Computed values

Crystal, Symmetry, System, Functional, Remark, Formation enthalpy [eV]
Ti2N2O, P1, "neutral vacant oxygen site (VO) (site 1 of 3), relative to the pure elements, supercell of 30 atoms", MACE-MPA-0+D3(BJ) (machine-learned potential), -, 4.03
La4PdAg3, Pmm2, "neutral vacant silver site (VAg) (site 1 of 3), relative to the pure elements, supercell of 32 atoms", HSE06 hybrid DFT, doubtful: it includes the strain energy of another functional's geometry, 0.86
Pd3SbO8, R-3m, "neutral Sb-on-Pd antisite, 24-atom cell, from the pure elements", MACE-MPA-0 (machine-learned potential), -, -2.59
YAg4Al8, C2/m, "neutral vacant silver site (VAg), relative to the pure elements, supercell of 26 atoms", vdW-DF3-opt1, doubtful: it includes the strain energy of another functional's geometry, 0.20
ScInZnSe3, Cmcm, "neutral vacant indium site (VIn), relative to the pure elements, supercell of 36 atoms", r2SCAN meta-GGA, -, 0.92
Cs2PdH2, I4/mmm, "neutral vacant cesium site (VCs), relative to the pure elements, supercell of 25 atoms", r2SCAN+D3(BJ)-ATM, -, 1.98
TaW2S4Se2, Cm, "neutral vacant sulfur site (VS) (site 2 of 4), relative to the pure elements, supercell of 27 atoms", r2SCAN+D3(BJ), -, 3.54
PbRu2O6, P-31m, "neutral vacant oxygen site (VO), relative to the pure elements, supercell of 27 atoms", SevenNet-0 (machine-learned potential), -, 1.78
Zr4AlAs, P4/mcc, "neutral vacant arsenic site (VAs), relative to the pure elements, supercell of 24 atoms", AM05, doubtful: it includes the strain energy of another functional's geometry, 3.71
Ge6S3SeTe2, Pm, "neutral vacant germanium site (VGe) (site 5 of 6), relative to the pure elements, supercell of 24 atoms", SevenNet-l3i5 (machine-learned potential), doubtful: it relaxed to a cell whose proportions differ from the given one's by over 8%, -0.01
CsAsH, C2/m, "neutral As vacancy, 54-atom cell, from the pure elements", mBEEF, doubtful: it includes the strain energy of another functional's geometry, 2.08
TaFe2Pb3O9, P-3m1, "neutral vacant iron site (VFe), relative to the pure elements, supercell of 30 atoms", r2SCAN meta-GGA, doubtful, 5.45